Calculated properties

* P42/nmc tetragonal Hf0.75Zr0.25O2 containing 6.25% germanium on the metal sites, σ = 0, single SQS configuration, Hf23Zr7Ge2O64: hybrid DFT (HSE06) (remark: not checked against measurements; the tetragonal cell is distorted, and is tetragonal only on average) shortest lattice parameter of the pseudocubic cell 5.054 Å, middle pseudocubic lattice parameter 5.062 Å, largest pseudocubic lattice parameter 5.208 Å